Calculated properties

Ta (Im-3m), free-standing 3.04 nm thick (110) film, 13 atomic layers | r2SCAN (remark: not checked against measurements) | excess energy over the bulk crystal (0 K): 0.189 eV/atom | excess energy per nominal surface area (0 K): 2.54 J/m²
cubic metallic silver (Ag) (Fm-3m), free-standing [100] nanowire (d = 0.57 nm), 6 atoms per unit cell | r2SCAN (remark: not checked against measurements) | excess energy over the bulk crystal (0 K): 0.885 eV/atom | excess energy per nominal surface area (0 K): 1.16 J/m²